Computed values

compound & case & functional & remark & result \\
\hline
bare, unpassivated (100) TiN & surface Ti atom (bonded to 5 N, and to O of the adsorbate; 0.1 Å below the adsorbate-free surface's top heavy atom; one of 4 alike) beside intact adsorbed Hf(OMe)4, θ = 0.86 nm⁻² & r²SCAN ΔSCF on r²SCAN+rVV10 geometries & its lab check passed, but had no case like this & Ti 2p3/2 BE shift from the substrate signal 0.08 eV; initial-state component of the Ti 2p3/2 binding energy shift with respect to the substrate line 0.16 eV; final-state component of the Ti 2p3/2 CLS (referenced to the substrate line) -0.08 eV \\
TiSi2(001) (Strukturbericht C54, clean surface) & surface Ti atom (bonded to 8 Si, and to F of the adsorbate; 0.1 Å above the adsorbate-free surface's top heavy atom; one of 3 alike) beside reacted ClF3 (split into Cl (on Ti) and 3 × F (on Ti)), θ = 0.64 nm⁻² & PBEsol ΔSCF on r²SCAN+rVV10 geometries & its lab check passed, but had no case like this; the thin slab distorts; the surface is metastable, as it has a lower form; other products may be lower & Ti 2p3/2 BE shift from the substrate signal 1.11 eV \\